Calculated properties

With SevenNet-0 (machine-learned potential), we obtain for TiAuIn2 (space group P4/mmm) an elastic tensor component C44 of 11.88 GPa, a ν (Hill average) of 0.430, a polycrystalline longitudinal sound velocity of 3.308 km/s, a v_t (polycrystal) of 1.162 km/s and a Debye temperature from elastic constants of 145.2 K.

Calculations on Al6PSb5 (space group P3m1) with PBEsol yield an elastic tensor component C44 of 23.84 GPa, a ν (Hill average) of 0.278, an empirical Vickers hardness estimate of 4.473 GPa, a polycrystalline longitudinal sound velocity of 4.899 km/s, a v_t (polycrystal) of 2.715 km/s and a Debye temperature from elastic constants of 297.9 K.

Calculations on LiGaC (space group F-43m) with WC yield an elastic tensor component C44 of 105.2 GPa, a ν (Hill average) of 0.143, a polycrystalline longitudinal sound velocity of 7.840 km/s, a v_t (polycrystal) of 5.061 km/s and a Debye temperature from elastic constants of 758.7 K.

Calculations on In3GaB2Sb6 (space group P3m1) with PBEsol yield an elastic tensor component C44 of 23.22 GPa, a ν (Hill average) of 0.278, an empirical Vickers hardness estimate of 4.185 GPa, a polycrystalline longitudinal sound velocity of 3.933 km/s, a v_t (polycrystal) of 2.180 km/s and a Debye temperature from elastic constants of 239.0 K.